Relaxed structures from a DFT study of an O vacancy near the interface of Al2O3 on Si(001)

They can include metastable forms and reference structures, such as a clean host or a free molecule. Learned potentials proposed many of the starting structures, and made any amorphous part.

A periodic cell (Al54H4O92Si104), relaxed in HSE06:
254
Lattice="10.8885 0 0 0 10.8885 0 0.0498 0.3116 31.9149" pbc="T T T"
O 3.919 7.163 0.01
O 1.397 4.24 0.085
Si 8.371 2.558 0.521
Si 0.198 5.311 0.539
Si 4.993 6.011 0.486
Si 2.835 8.337 0.498
Si 5.943 10.457 0.496
Si 10.696 0.446 0.729
Si 7.679 8.803 0.66
Si 2.509 3.204 0.751
Si 6.825 1.368 1.824
Si 1.332 7.01 1.791
Si 6.705 7.018 1.821
Si 9.504 4.184 1.862
Si 4.148 9.697 1.874
Si 9.439 9.728 1.904
Si 1.363 1.601 2.032
Si 4.055 4.408 1.973
Si 5.473 2.887 3.126
Si 8.123 5.618 3.13
Si 2.785 0.178 3.23
Si 10.866 8.338 3.174
Si 8.145 0.173 3.349
Si 2.648 5.708 3.303
Si 5.41 8.323 3.303
Si 10.816 2.907 3.351
Si 6.804 4.248 4.537
Si 9.49 6.975 4.54
Si 1.364 9.698 4.55
Si 4.116 1.571 4.573
Si 1.326 4.295 4.641
Si 9.5 1.532 4.694
Si 4.045 7 4.664
Si 6.784 9.671 4.66
Si 2.722 2.906 5.943
Si 5.44 5.599 5.932
Si 0.02 0.155 5.957
Si 5.439 0.196 5.976
Si 8.137 2.927 5.983
Si 10.85 5.651 5.968
Si 8.168 8.314 5.971
Si 2.695 8.37 5.982
Si 1.372 1.528 7.317
Si 6.801 1.548 7.349
Si 4.087 4.255 7.306
Si 9.515 4.274 7.337
Si 1.347 6.996 7.336
Si 6.8 6.95 7.321
Si 4.069 9.718 7.334
Si 9.546 9.689 7.313
Si 2.715 0.173 8.7
Si 8.196 0.172 8.676
Si 5.433 2.915 8.687
Si 10.886 2.89 8.675
Si 2.736 5.618 8.666
Si 8.166 5.621 8.703
Si 5.445 8.336 8.672
Si 10.892 8.357 8.696
Si 4.086 1.536 10.028
Si 1.372 4.253 10.02
Si 9.532 7.005 10.043
Si 6.836 9.69 10.027
Si 9.541 1.526 10.074
Si 6.813 4.253 10.056
Si 4.102 6.964 10.051
Si 1.357 9.701 10.078
Si 5.495 0.202 11.352
Si 2.716 2.872 11.379
Si 8.149 2.88 11.424
Si 0.018 5.638 11.357
Si 5.506 5.637 11.43
Si 2.731 8.318 11.405
Si 8.184 8.344 11.43
Si 10.892 0.164 11.466
Si 4.139 4.197 12.684
Si 9.519 4.308 12.695
Si 4.161 9.705 12.659
Si 1.384 1.537 12.804
Si 6.809 1.503 12.824
Si 1.36 6.952 12.771
Si 6.882 6.984 12.845
Si 9.503 9.698 12.843
Si 10.825 2.96 14.046
Si 2.803 5.539 13.999
Si 5.51 8.441 14.091
Si 2.843 11.01 14.054
Si 5.433 2.884 14.156
Si 8.259 5.589 14.217
Si 10.864 8.292 14.16
Si 8.135 0.167 14.26
Si 4.142 6.982 15.253
Si 1.428 4.202 15.353
Si 1.434 9.683 15.361
Si 9.489 1.67 15.506
Si 6.821 4.208 15.527
Si 4.097 1.486 15.553
Si 9.594 6.95 15.679
Si 6.764 9.695 15.703
Si 0.456 0.618 16.396
Si 2.149 2.293 16.555
Si 5.69 5.921 16.639
Si 2.671 8.143 16.614
Si 0.517 5.81 16.761
Si 7.954 2.738 17.032
Si 7.977 8.116 17.019
Si 5.605 0.443 17.084
O 1.562 7.029 17.144
O 6.849 6.928 17.27
O 6.98 1.387 17.499
H 0.15 0.337 17.828
H 4.91 5.378 17.767
O 3.596 8.706 17.798
O 2.176 2.358 18.219
O 0.458 5.044 18.209
O 8.527 8.765 18.386
O 8.288 3.353 18.461
O 5.216 0.377 18.719
Al 1.637 0.854 19.292
Al 1.082 3.621 19.256
O 1.501 10.036 19.289
Al 7.052 0.888 19.399
Al 3.753 8.261 19.455
O 8.809 0.606 19.61
O 2.521 4.661 19.608
O 5.451 7.604 19.621
O 0.375 2.044 19.72
O 5.438 4.696 19.827
Al 1.18 6.044 19.752
O 7.941 5.61 19.865
Al 8.67 9.633 19.933
O 2.265 7.471 19.995
Al 7.652 3.77 20.141
Al 6.28 6.148 20.056
O 10.71 7.202 20.097
O 6.604 2.289 20.312
O 6.929 10.165 20.303
Al 4.481 0.207 20.408
Al 0.877 8.777 20.358
O 2.936 1.051 20.496
Al 3.93 4.42 20.584
O 0.3 4.672 20.577
Al 9.856 1.585 20.651
Al 9.138 6.634 20.706
O 4.312 9.402 20.689
O 10.191 9.624 20.821
Al 6.051 8.72 20.968
O 8.1 8.109 21.086
O 9.088 3.122 21.155
O 4.173 3.029 21.633
O 6.142 6.599 21.803
O 5.256 0.723 21.927
O 3.44 5.489 22.015
O 10.616 0.915 22.086
Al 2.872 1.883 22.064
Al 5.886 2.486 22.065
O 6.959 4.043 22.059
Al 10.452 4.451 22.141
O 1.406 9.182 22.117
O 9.104 5.69 22.231
O 1.579 3.093 22.38
Al 10.682 10.01 22.537
O 6.255 9.132 22.736
Al 4.688 6.457 22.765
O 7.397 1.657 22.907
Al 8.229 8.436 22.897
Al 6.701 10.921 22.932
Al 8.358 3.108 22.963
Al 2.204 4.631 22.977
O 0.75 5.593 23.051
Al 7.254 5.563 23.107
O 10.02 8.277 23.184
O 2.21 0.873 23.328
O 4.013 7.958 23.27
O 8.387 10.202 23.299
O 10.109 3.178 23.422
Al 2.445 8.744 23.425
Al 0.494 1.841 23.479
O 5.311 2.706 23.971
O 5.516 5.551 23.995
Al 0.041 6.968 23.959
O 7.681 7.138 23.965
O 7.994 4.331 24.309
Al 5.002 9.159 24.292
O 10.848 10.732 24.279
O 3.016 4.126 24.437
O 5.737 10.808 24.499
O 1.49 7.812 24.588
Al 4.779 4.182 24.702
O 3.198 9.723 24.752
Al 9.22 10.427 24.869
Al 2.108 0.411 25.094
Al 5.078 1.4 25.091
O 1.06 2.054 25.268
O 10.301 6.105 25.364
Al 8.916 5.018 25.606
O 3.449 1.543 25.687
Al 7.445 7.658 25.659
O 5.754 8.279 25.653
O 8.629 8.996 25.728
Al 2.357 3.12 25.848
O 8.6 0.551 26.202
Al 2.044 8.424 26.21
O 7.777 6.073 26.448
O 4.532 4.314 26.479
O 1.493 10.201 26.533
O 5.908 1.98 26.558
O 1.889 4.862 26.59
O 9.915 4.169 26.826
O 3.514 7.41 26.756
Al 0.321 5.713 26.921
Al 3.438 5.677 27.056
Al 7.391 1.328 27.168
O 0.843 7.483 27.185
Al 5.234 8.086 27.423
Al 8.288 9.723 27.379
Al 4.771 2.845 27.674
O 2.784 2.852 27.73
O 7.291 8.261 27.678
Al 0.515 10.755 27.919
Al 9.742 2.908 28.008
O 9.977 9.678 28.011
O 8.021 2.599 28.163
Al 7.664 6.564 28.17
O 7.093 10.856 28.221
O 5.704 6.516 28.253
O 10.7 1.452 28.403
O 4.729 9.391 28.397
Al 10.704 8.09 28.504
O 9.479 6.867 28.553
O 0.551 5.209 28.687
O 4.491 1.345 28.769
Al 1.948 4.176 28.817
O 3.363 5.252 28.828
O 5.651 3.762 28.946
Al 2.768 1.537 28.982
Al 5.494 10.734 29.11
O 1.925 10.909 29.09
O 8.004 5.189 29.279
Al 5.041 5.381 29.405
Al 7.336 3.6 29.497
Al 9.849 5.37 29.614
O 9.96 3.475 29.685
O 0.707 8.628 29.829
O 1.708 2.706 29.894
Al 10.932 2.052 30.212
Al 1.584 9.859 30.563
O 5.668 10.91 30.835
O 5.478 5.6 31.035
O 0.527 0.408 31.143
O 7.555 3.128 31.122
O 10.291 6.018 31.156
H 8.156 8.744 31.192
H 3.365 2.84 31.614
O 9.799 1.954 31.869

A periodic cell (Al108H8O185Si208, charge +2), relaxed in HSE06:
509
Lattice="10.8885 10.8885 0 -10.8885 10.8885 0 0.0498 0.3116 31.9149" pbc="T T T"
O -1.25 12.628 0.015
O 1.458 4.196 0.133
O -6.874 7.103 0.123
O 1.322 15.13 0.102
O 3.99 7.043 0.284
Si -2.533 2.6 0.548
Si -4.876 10.448 0.529
Si 5.991 10.397 0.473
Si 0.249 5.234 0.577
Si 5.13 5.856 0.594
Si -5.769 5.968 0.553
Si -0.14 11.461 0.562
Si -2.575 13.517 0.587
Si 0.163 16.235 0.596
Si -0.208 0.474 0.695
Si -7.866 8.26 0.731
Si -3.15 8.792 0.671
Si 7.721 8.751 0.661
Si 2.472 14.11 0.738
Si 2.56 3.126 0.771
Si 3.045 7.987 1.168
Si -1.345 9.776 1.796
Si 6.828 12.24 1.811
Si 1.368 17.868 1.838
Si -1.365 4.17 1.902
Si -4.097 7.019 1.875
Si 6.782 6.977 1.871
Si 9.477 9.714 1.884
Si 4.206 9.793 1.938
Si -4.034 12.243 1.872
Si -1.386 15.09 1.926
Si 4.081 15.259 1.949
Si 1.399 1.532 2.029
Si 4.11 4.291 2.029
Si 1.241 6.865 1.99
Si -6.589 9.681 2.008
Si 1.349 12.511 2.027
Si 5.476 13.747 3.134
Si -2.713 5.618 3.184
Si -0.042 8.386 3.22
Si -5.374 13.703 3.217
Si -2.72 16.502 3.227
Si 0.013 19.22 3.194
Si 5.444 8.277 3.331
Si -8.057 11.027 3.271
Si -2.651 11.038 3.329
Si 8.168 11.041 3.329
Si 2.758 11.104 3.269
Si 2.702 16.565 3.323
Si -0.027 2.862 3.351
Si 2.73 5.605 3.393
Si -5.36 8.295 3.404
Si -0.046 13.808 3.385
Si -4.06 4.222 4.542
Si -1.37 6.98 4.591
Si -9.491 9.676 4.577
Si 1.39 9.689 4.585
Si -6.756 12.418 4.637
Si 4.134 12.454 4.604
Si -4.056 15.111 4.588
Si -1.353 17.873 4.586
Si -1.367 1.505 4.694
Si 1.343 4.228 4.694
Si -6.795 6.974 4.689
Si 4.084 6.971 4.716
Si -3.996 9.671 4.702
Si 6.814 9.668 4.67
Si -1.349 12.409 4.709
Si 1.364 15.177 4.667
Si 0.043 0.134 5.971
Si -2.728 2.903 5.988
Si 2.752 2.866 6.002
Si -5.413 5.569 5.958
Si -0.003 5.636 5.992
Si 5.478 5.569 5.984
Si -8.158 8.341 6.003
Si -2.672 8.303 6.039
Si 8.19 8.304 5.997
Si 2.719 8.353 6.01
Si 0.048 11.038 5.99
Si -5.398 11.052 6.007
Si 5.456 11.069 5.992
Si -2.715 13.788 6.016
Si 2.745 13.785 5.976
Si 0.004 16.533 5.999
Si 1.384 1.497 7.35
Si 4.109 4.235 7.345
Si -1.351 4.254 7.345
Si -4.06 6.927 7.346
Si 6.831 6.937 7.35
Si 9.565 9.68 7.332
Si 1.402 12.402 7.344
Si 4.117 15.124 7.33
Si 1.377 6.975 7.363
Si -6.782 9.689 7.351
Si -1.296 9.677 7.357
Si 4.097 9.7 7.354
Si -4.058 12.418 7.378
Si 6.826 12.417 7.359
Si -1.338 15.148 7.354
Si 1.381 17.871 7.363
Si 0.015 2.872 8.695
Si -2.695 5.598 8.723
Si 2.76 5.6 8.699
Si -5.419 8.309 8.698
Si 0.039 8.336 8.73
Si 5.469 8.318 8.695
Si -8.146 11.031 8.716
Si -2.665 11.042 8.705
Si 2.741 11.041 8.721
Si 8.214 11.045 8.694
Si -5.429 13.781 8.716
Si 0.024 13.762 8.698
Si 5.457 13.779 8.705
Si -2.69 16.49 8.723
Si 2.763 16.486 8.69
Si 0.024 19.228 8.711
Si 1.391 4.233 10.038
Si -4.028 9.667 10.043
Si 6.857 9.672 10.042
Si -6.782 12.401 10.043
Si 4.11 12.404 10.044
Si 1.397 15.123 10.037
Si -1.333 1.511 10.087
Si -4.052 4.229 10.067
Si -6.764 6.94 10.07
Si 4.125 6.949 10.073
Si -1.333 6.983 10.059
Si -9.513 9.681 10.089
Si 1.387 9.683 10.101
Si -1.323 12.4 10.092
Si -4.05 15.126 10.07
Si -1.334 17.878 10.057
Si 2.736 2.85 11.394
Si -2.725 2.858 11.439
Si -5.362 5.61 11.441
Si 0.037 5.616 11.374
Si -8.143 8.293 11.412
Si -2.685 8.32 11.447
Si 2.754 8.301 11.426
Si 8.202 8.325 11.444
Si -5.374 11.066 11.365
Si 5.512 11.068 11.367
Si 2.735 13.739 11.394
Si -2.719 13.752 11.438
Si -5.359 16.507 11.443
Si 0.036 16.506 11.369
Si 0.018 0.145 11.473
Si 0.023 11.033 11.481
Si -1.354 4.285 12.698
Si -6.713 9.677 12.658
Si 4.176 9.691 12.675
Si -6.724 15.065 12.69
Si 4.159 15.063 12.693
Si -1.356 15.182 12.702
Si 1.396 1.515 12.809
Si 1.379 6.935 12.782
Si -1.369 9.681 12.85
Si 9.514 9.686 12.848
Si -4.062 12.376 12.831
Si 1.397 12.409 12.817
Si 6.821 12.37 12.834
Si 1.374 17.821 12.777
Si -3.991 6.955 12.852
Si -3.993 17.856 12.855
Si 2.826 5.516 13.999
Si -8.032 10.981 14.045
Si 2.816 16.403 13.999
Si -0.056 2.936 14.052
Si -5.376 8.408 14.092
Si 5.52 8.426 14.102
Si 2.853 10.995 14.067
Si -0.057 13.833 14.057
Si -2.613 5.557 14.219
Si -0.012 8.276 14.165
Si 5.445 13.748 14.168
Si -5.431 13.758 14.17
Si -2.617 16.458 14.223
Si -0.013 19.168 14.156
Si -2.742 11.035 14.266
Si 8.139 11.032 14.273
Si 1.448 4.178 15.341
Si -6.74 6.949 15.257
Si 4.156 6.961 15.253
Si -9.438 9.659 15.353
Si 1.439 9.669 15.364
Si 1.439 15.076 15.353
Si -1.392 1.64 15.51
Si -6.784 12.351 15.531
Si -1.396 12.54 15.513
Si -4.047 15.088 15.546
Si 6.841 15.065 15.524
Si 4.092 12.37 15.563
Si -1.285 6.922 15.666
Si -4.125 9.672 15.687
Si 6.754 9.687 15.716
Si -1.295 17.834 15.664
Si -10.419 11.479 16.387
Si 0.464 11.496 16.399
Si -8.724 13.156 16.535
Si -5.199 5.872 16.633
Si 2.679 8.127 16.602
Si 2.152 13.181 16.579
Si 2.683 19.014 16.613
Si 0.536 5.791 16.738
Si 5.698 5.91 16.65
Si 0.52 16.704 16.73
Si -2.928 8.073 16.982
Si -2.927 13.604 17.049
Si 7.967 13.595 17.034
Si -2.914 18.993 17.01
O 1.571 7.015 17.138
Si -5.294 11.304 17.064
Si 5.582 11.33 17.103
O 1.569 17.909 17.156
O -4.044 6.887 17.252
O -4.039 17.805 17.309
O -3.938 12.27 17.488
O 6.963 12.266 17.521
H 4.908 5.367 17.773
O -7.282 8.694 17.795
O 3.602 8.696 17.788
H -10.718 11.188 17.818
H 0.135 11.215 17.826
H 4.931 16.202 17.77
O 0.491 5.009 18.179
O -8.671 13.214 18.202
O 2.175 13.252 18.247
O 0.436 15.938 18.174
O -2.397 8.718 18.355
O 8.541 8.767 18.359
O -2.559 3.323 18.459
O -2.587 14.168 18.504
O -5.672 11.236 18.715
O 5.174 11.293 18.747
Al 1.116 3.58 19.208
O 1.493 10.038 19.246
Al 0.995 14.542 19.246
O -9.368 10.007 19.27
Al -9.241 11.712 19.255
Al 1.587 11.752 19.274
Al -7.138 8.239 19.448
Al 3.727 8.244 19.439
Al -3.877 11.752 19.37
Al 7.029 11.773 19.407
O -2.122 11.447 19.531
O 2.556 4.626 19.583
O -5.438 7.582 19.613
O 5.411 7.566 19.649
O 8.789 11.491 19.609
O 0.381 2.013 19.661
Al 1.181 5.992 19.722
O 0.312 12.953 19.669
O 2.418 15.558 19.675
Al 1.146 16.957 19.721
O -5.371 15.526 19.83
O -2.994 5.564 19.875
Al -2.276 9.591 19.872
Al 8.678 9.61 19.908
O 5.285 15.612 19.876
O -2.918 16.453 19.852
O -0.194 7.136 20.048
O 2.242 7.45 19.971
Al -4.569 17.021 20.028
O 2.272 18.346 20.015
Al -3.172 3.736 20.128
Al -4.66 6.103 20.072
O -0.176 18.134 20.071
Al -3.268 14.638 20.157
Al 0.84 8.741 20.25
O -3.979 10.146 20.323
O 6.933 10.141 20.278
O -4.275 13.129 20.342
O 6.603 13.203 20.303
Al -6.414 11.059 20.403
Al 4.396 11.12 20.416
Al 0.879 19.673 20.356
Al 3.976 4.36 20.538
O 0.317 4.602 20.526
O -7.957 11.903 20.483
Al -1.111 12.463 20.542
O 0.124 15.645 20.511
Al -1.014 1.566 20.611
O 2.822 11.92 20.581
Al -1.766 6.594 20.683
O -6.58 9.37 20.697
O 4.272 9.412 20.662
O -0.751 9.524 20.711
Al 3.813 15.325 20.659
Al -1.688 17.43 20.689
O -0.698 20.531 20.808
Al 6.014 8.738 20.914
Al -4.846 8.679 20.96
O -2.754 18.949 21.041
O -2.836 8.053 21.064
O -1.777 3.104 21.159
O -1.793 13.972 21.206
O -6.721 13.868 21.628
O 4.103 13.907 21.674
O 6.209 6.526 21.784
O -4.79 6.588 21.821
O -5.64 11.577 21.929
O 5.266 11.619 21.884
O -0.32 11.674 21.904
O -0.236 0.925 22.039
O 3.498 5.427 21.963
O 1.35 9.188 22.012
Al -8.042 12.724 22.048
Al 5.86 13.396 22.041
Al -0.406 4.377 22.096
Al 2.713 12.877 22.063
Al -5.005 13.339 22.079
O -3.92 14.884 22.087
O 6.954 14.94 22.054
Al -0.383 15.238 22.135
O 3.364 16.351 22.148
O 1.398 20.095 22.12
O -1.728 5.673 22.227
O 1.46 14.135 22.209
O -1.772 16.521 22.249
O 1.567 3.043 22.382
Al -0.314 9.891 22.417
Al -0.222 20.928 22.516
Al 4.75 6.37 22.719
O -4.627 9.091 22.74
O 6.215 9.138 22.666
Al 4.636 17.366 22.772
Al -2.62 19.306 22.814
Al 2.255 4.574 22.916
O 0.81 5.541 22.928
Al -2.714 8.387 22.867
Al -4.198 10.887 22.877
Al 6.708 10.929 22.852
O -3.478 12.504 22.936
O 7.375 12.564 22.911
Al -2.543 3.123 22.965
Al -2.541 13.97 23
Al -3.713 5.551 23.128
O -0.898 8.242 23.114
Al 2.137 15.493 23.107
Al -3.578 16.438 23.065
O 0.691 16.444 23.142
O 4.047 7.855 23.187
Al 2.491 8.66 23.184
O -2.492 10.17 23.197
O 8.36 10.185 23.219
O -0.856 19.19 23.173
O -6.883 7.992 23.276
O -8.672 11.705 23.329
O -0.8 3.158 23.437
Al -8.439 8.797 23.423
Al 0.248 12.449 23.363
Al 0.45 1.79 23.506
O 2.008 12.084 23.514
O -0.773 13.895 23.495
Al 0.013 6.876 23.777
O -3.206 18.049 23.913
O -3.215 7.114 23.992
O -5.526 13.581 23.974
O 5.285 13.64 23.966
O -5.316 16.422 23.999
O 5.437 16.443 23.997
Al 0.044 17.898 23.963
Al 5.009 9.185 24.115
O 3.278 9.856 24.24
O -0.141 10.812 24.2
O -0.17 21.723 24.244
O -2.969 4.331 24.321
Al -5.868 9.155 24.306
O -2.834 15.246 24.329
O 3.066 4.112 24.397
O 1.526 7.739 24.365
O -5.111 10.794 24.488
O 5.826 10.81 24.468
O 2.87 14.812 24.591
O 1.502 18.734 24.584
Al -6.068 15.058 24.688
Al 4.707 15.084 24.729
O -7.663 9.731 24.791
Al -1.771 10.504 24.793
Al 9.108 10.48 24.82
Al 2.292 11.11 25.08
Al -8.686 11.345 25.095
Al -5.731 12.282 25.106
Al 5.209 12.304 25.056
O -0.572 5.993 25.173
O 1.11 2.053 25.265
O -0.633 17.144 25.398
Al -2.014 5.063 25.554
Al 7.366 7.713 25.552
O 5.671 8.332 25.584
O 3.566 12.257 25.629
Al -2.009 16.045 25.628
Al -3.389 7.732 25.685
O -5.095 8.297 25.666
O -2.219 9.077 25.677
O 8.517 9.053 25.711
O -7.369 12.456 25.679
Al 2.408 3.121 25.814
Al 2.418 13.629 25.942
Al 1.976 8.07 26.026
O 1.128 12.339 26.075
O -2.285 11.53 26.169
O 8.499 11.483 26.186
Al 2.048 19.418 26.19
O -9.431 10.299 26.444
O 1.921 4.845 26.52
O -2.97 6.197 26.516
O 2.014 9.801 26.484
O 5.92 12.995 26.55
O -6.32 15.197 26.468
O 4.648 15.424 26.47
O -3.184 17.095 26.455
O -4.947 12.879 26.586
O 3.496 7.356 26.706
O -1.001 4.202 26.761
Al 0.299 5.594 26.762
O 1.862 15.939 26.811
O 3.524 18.425 26.774
O 0.676 7.349 26.92
O -0.997 15.25 26.862
Al 3.469 5.624 27.045
Al 0.277 16.806 26.959
Al 3.482 16.693 27.053
Al -3.436 12.326 27.223
Al 7.388 12.341 27.199
O 0.784 18.57 27.18
Al 5.209 8.141 27.349
Al 8.196 9.82 27.331
Al -5.621 8.194 27.427
Al -2.465 9.861 27.353
Al 0.467 11.367 27.524
O 3.028 13.888 27.616
O -3.473 8.419 27.656
O 7.095 8.419 27.714
Al -6.092 13.748 27.694
O -8.084 13.762 27.714
Al 4.888 13.963 27.677
O -0.658 9.915 27.787
Al -10.459 10.929 27.754
O -0.983 20.724 27.934
Al -1.161 3.064 28.051
Al -1.251 14.095 28.112
Al -3.086 6.776 28.23
Al 2.639 9.692 28.243
O 6.984 10.951 28.197
O 8.017 13.597 28.207
O -2.939 13.679 28.194
Al -3.312 17.599 28.184
O 5.597 6.619 28.271
O -5.07 6.705 28.323
Al 0.053 8.282 28.314
O 4.445 9.559 28.282
O -3.664 10.966 28.285
O -0.233 1.593 28.352
O -6.081 9.532 28.356
O -0.36 12.628 28.43
O 1.987 11.302 28.535
Al -0.277 19.145 28.486
O 0.526 5.211 28.576
O -1.556 17.981 28.595
Al 1.897 15.425 28.688
Al 1.93 4.183 28.787
O 3.322 5.282 28.817
O -1.28 7.203 28.758
O -6.38 12.281 28.813
O 3.432 16.32 28.84
O 0.445 16.409 28.757
O -9.061 10.99 28.946
O 4.547 12.406 28.877
O 5.745 14.846 28.948
O 1.576 8.645 29.047
Al -8.115 12.45 28.966
Al 2.817 12.741 28.972
O -5.279 14.728 28.965
Al -5.301 10.817 29.148
Al 5.45 10.881 29.113
O -2.733 5.35 29.264
O -2.968 16.239 29.308
Al 4.985 5.437 29.418
Al 5.102 16.45 29.432
Al 7.415 14.676 29.541
Al -0.932 5.573 29.627
Al -3.607 14.634 29.583
O -0.927 3.586 29.737
O 1.671 13.919 29.663
Al -1.121 16.5 29.703
O -1.001 14.617 29.782
O 1.705 2.741 29.874
O 0.509 19.596 29.893
Al 0.021 2.137 30.198
Al 0.05 13.189 30.173
Al -9.471 10.008 30.396
O 5.624 10.759 30.82
O -5.133 10.953 30.871
O 0.619 11.722 31.01
O -5.412 16.517 31.032
O -5.271 5.655 31.055
O -10.449 11.401 31.06
O -0.401 6.108 31.179
H -2.734 8.699 31.195
H 8.157 8.683 31.185
O 7.559 14.139 31.153
O -3.412 14.175 31.211
O -0.669 17.054 31.274
O -8.274 9.622 31.517
H 3.243 13.731 31.54
H -7.486 13.688 31.602
O -1.115 2.013 31.903
